Computed values

With r²SCAN+rVV10, we obtain for a polar orthorhombic Hf0.5Zr0.5O2(001) thin film (space group Pca2_1) with tantalum (001) top and bottom electrodes shorted together (8 cation planes thick, ordered alloy, bcc Ta strained to fit the film, abrupt single-domain model, polarization counted from cubic fluorite, at the interface that the polarization points away from) (remark: not checked against measurements) a distance from the film's outermost cations to the electrode's first plane of 2.77 Å, a buckling of the electrode's first plane of 0.18 Å, a Bader charge of the nearer half of the electrode of 4.02 e/nm², a mean Bader charge of the film's outermost O of -1.35 e and a greatest height of the film's O beyond its outermost cations of 1.36 Å.
With r²SCAN+rVV10, we obtain for the SrRuO3(001)/wz-AlN(0001)/SrRuO3(001) heterostructure in short circuit with RuO2 electrode termination at both interfaces (8 cation planes thick, cubic perovskite SrRuO3 strained to fit the film, single domain, at the interface that the polarization points toward) (remark: not checked against measurements; an electrode reconstructed; an interface reacted) a distance from the film's outermost cations to the electrode's first plane of 1.95 Å, a buckling of the electrode's first plane of 1.38 Å, a Bader charge of the nearer half of the electrode of -7.16 e/nm², a mean Bader charge of the film's outermost N of -2.35 e and a greatest height of the film's N beyond its outermost cations of -0.47 Å.